compound  space group  case  theory  remark  result
amorphous indium gallium oxide with an atomic In:Ga ratio of 1:1  -  Ga atom (bonded to 5 O at 1.82 to 2.09 Å), quenched structure 8, no defects  r2SCAN meta-GGA  such values missed their lab check; a learned potential made the glass  ⁷¹Ga quadrupolar coupling constant C_Q -14.2 MHz; asymmetry parameter η of the electric field gradient tensor 0.28
the gas-phase protolysis Al(CH3CH(CH3)O)(CH3)2 + CH3OH → Al(CH3CH(CH3)O)(CH3O)(CH3) + CH4  -  -  transition-state theory with Eckart tunneling on PBE0-D3(BJ)//ωB97X-D3(BJ)  the same calculation in ωB97M-V missed its lab check on rates; overstated, as the saddle lies below the reactants  log₁₀ of the rate coefficient in cm³ molecule⁻¹ s⁻¹ at 100 °C in the high-pressure limit -12.7; log₁₀ of the rate coefficient in cm³ molecule⁻¹ s⁻¹ at 200 °C in the high-pressure limit -13.2; log₁₀ of the rate coefficient in cm³ molecule⁻¹ s⁻¹ at 300 °C in the high-pressure limit -13.5; log₁₀ of the rate coefficient in cm³ molecule⁻¹ s⁻¹ at 400 °C in the high-pressure limit -13.7
alpha-quartz SiO2  P3221  Ga on Si's site next to interstitial Li, charge -1, spin 1/2, about C1 symmetry, nucleus: O with 2 Si at 1.60 to 1.61 Å, 3.35 Å from the atom with the most spin  DD-PBE0 on HSE06 geometries  this charge is never the stable one  ¹⁷O Fermi contact term -30.9 MHz; A$_{dip}$(¹⁷O) (A∥ = A$_{iso}$ + 2A_dip) -2.13 MHz; oxygen-17 quadrupole coupling constant (QCC) -5.76 MHz; atomic spin population (Voronoi partitioning) 0.052 electrons
amorphous form of InGaZnO$_4$  -  Zn atom (neighbours O at 1.92, 2.00 and 2.01 Å; nearest metal Ga at 2.89 Å; 1.97 Å from the defect) at an O vacancy holding one H (charge 0; as H on metal; the missing O was bonded to 1 Ga and 2 Zn; nearest metals Zn at 1.8 Å, Ga at 1.9 Å, Zn at 2.0 Å, Zn at 2.7 Å and Zn at 3.3 Å)  r2SCAN meta-GGA  a learned potential made the glass; it may ionize in a larger cell; this form is never the stable one in HSE06  l = 0 component of the spin population in the atom's PAW augmentation sphere 0.015 electrons; n$_p$↑ − n$_p$↓ within the atomic PAW sphere 0.024 electrons; net spin of d character in the atom's projector augmented-wave sphere 0.014 electrons
fluorinated (-111)-oriented slab of monoclinic ZrO$_2$ with 18.0 × 10¹⁴ fluorine atoms per cm²  -  reaction Zr* + 4 F* + NMe3(g) → Zr vacancy + ZrF4(NMe3)(g) at a top Zr atom (originally bonded to 6 F; already out on the surface, 6.4 Å from its lattice site), reconstructed surface, 1.33 nm² cell  ωB97M-V//r2SCAN+rVV10  not checked against measurements; the surface has many rebuilt forms, and lower ones may exist; the surface is metastable, as it has a lower form  ΔE$_{rxn}$ per atom removed (overall reaction) 1.31 eV
aqueous cleavage of the Y-O bond of Y(OH)$_2$(H$_2$O)-OSi(OH)$_3$ (a cluster model of a silicate of Y) by water  -  hydrolysis in pure water, 3 additional explicit water molecules  r2SCAN-D4/SMD//B3LYP-D4  this method missed its lab check; includes the metal's uptake of water; the metal may hold too few waters; forms with a further bridge, which can be much lower, were left out  ΔG$_{TS}$ relative to the free reactants for Y–O bond scission at 25 °C -20.8 kJ/mol
a single Au adatom on Ag(110)  -  -  RPBE  the same calculation in r2SCAN+rVV10 missed its lab check on barriers  hopping diffusion barrier E$_{hop}$ along the lowest-barrier direction 0.307 eV; E$_d$ (hopping, second easiest direction) 0.706 eV; barrier for replacement of a surface-layer atom by the adatom (exchange process) 0.242 eV
amorphous multicomponent oxide with In, Ga and Zn cations in a mole ratio of 2:1:1  -  O atom (of those within 4 Å) whose 1s level changes most at an O vacancy (charge +2)  r2SCAN with half a core hole  such values missed their lab check; a learned potential made the glass; some sites aren't minima in HSE06; some sites include a lasting rearrangement of the glass  O K-edge XAS onset shift vs. the same atom without the defect (mean of the 3 sites with 2 In and 2 Zn nearest neighbors) -0.26 eV; O K-edge XAS onset shift vs. the same atom without the defect (mean of the 3 sites with 3 In and 1 Ga nearest neighbors) -0.20 eV; mean O K-edge threshold shift with respect to the defect-free structure at the same site, 6 sites bonded to 1 In, 1 Ga and 1 Zn -0.23 eV; average shift in the center of gravity of the O K-edge absorption spectrum relative to the same atom without the defect (34 sites) -0.14 eV; lowest value over 34 sites of the oxygen K-edge X-ray absorption centroid shift, referenced to the same atom without the defect -0.60 eV; change in centroid energy of an atom's O K-edge absorption on introducing the defect, highest of 34 sites 0.62 eV
BeO (beryllium oxide)  P6$_3$mc  wurtzite-type, stretched along [0001] with transverse and shear stresses relaxed to zero  RPBE  the same calculation in r2SCAN missed its lab check  theoretical tensile strength, taken at the first true-stress peak 25.8 GPa
amorphous Ga2O3  -  Ga atom (neighbours O at 1.88, 1.95 and 1.98 Å; nearest metal Ga at 3.16 Å; 1.7 Å from the defect) with the most spin in its sphere at an O vacancy holding one H (charge 0; as H on metal; the missing O was bonded to 3 Ga; nearest metals Ga at 1.7 Å, Ga at 2.5 Å, Ga at 2.7 Å, Ga at 3.2 Å and Ga at 3.7 Å)  HSE06 on r2SCAN geometries  not checked against measurements; a learned potential made the glass; this method's Ga and In couplings were 30 to 70% too small in two measured radicals; the isotropic part lacks core polarization; this form is never the stable one in HSE06  isotropic ⁶⁹Ga hyperfine interaction A$_{iso}$ 4952 MHz; principal hyperfine parameter A$_{ii}$(⁶⁹Ga), smallest by absolute value 4875 MHz; intermediate-magnitude principal component of the gallium-69 hyperfine interaction 4875 MHz; ⁶⁹Ga hyperfine tensor eigenvalue of greatest magnitude 5105 MHz
interstitial H in amorphous In-Si-Zn oxide (In:Si:Zn = 3:1:2)  -  charge -1, as a hydroxyl whose O is bonded to In at 2.16 Å, In at 2.21 Å, with the next O 1.9 Å from H  r2SCAN meta-GGA  a learned potential made the glass; this method's wavenumbers just missed their lab check  harmonic ν(O-H) 3539 cm^-1; interatomic distance of the O–H bond 0.975 Å; net atomic charge of H from Bader analysis 0.58 e
ZnSe (F-43m) with 6.25% of the Se atoms replaced by P (1.4×10²¹ cm⁻³)  -  neutral dopants in a periodic supercell, undoped r2SCAN lattice parameters, without SOC  TASK on r2SCAN geometries  the same calculation in HSE06 missed its lab check; the mass is rough, as the band is strongly mixed  hole Drude effective mass 0.704 m_0; unscreened Drude plasma energy 1.64 eV
tetragonal P42/nmc HfO$_2$ with La and Nb substituting 6.25% and 6.25% of the cations, respectively  -  epitaxially strained to the (001) plane of the polar phase at -2% biaxial strain, in its own lowest-energy orientation, single Hf$_{28}$La$_2$Nb$_2$O$_{64}$ SQS  DFT (PBEsol)  the same calculation in r2SCAN+rVV10 missed its lab check; the tetragonal cell is distorted, and is tetragonal only on average  energy relative to the polar orthorhombic Pca2_1 film 14.8 meV per formula unit
3-atom niobium nucleus on the clean NiAl(110) surface  -  lowest-energy 3D or upright configuration  r2SCAN+rVV10  -  shortest Nb-Nb distance in the cluster 2.21 Å; shortest distance to a surface Ni atom 2.48 Å; Bader net charge on the supported cluster (positive = electron-deficient) 0.69 e; net Hirshfeld spin moment of the cluster 0.6 μ_B; metal–support adhesion energy of the whole cluster, with the free cluster held in its adsorbed shape (positive if bound) 6.91 eV
Nb  Im-3m  Nb-site Y impurity at the screw dislocation (b = 1/2⟨111⟩), slip vector 1/2⟨111⟩, line sense along ⟨111⟩, one defect per 8.5 Å of dislocation length  DFT (PBEsol)  -  d$_{NN}$(Y) in the bulk 2.94 Å; Löwdin atomic charge on Y (bulk) -0.27 e
gas-phase dissociative ionization e⁻ + SiCl3(iPr-amd) → SiCl2(iPr-amd)⁺ + Cl + 2 e⁻  -  iPr-amd: N,N'-diisopropylacetamidinato  r2SCAN-D4//ωB97X-D3(BJ)  not checked against measurements  minimum energy thermochemically required for the reaction at 0 K 9.07 eV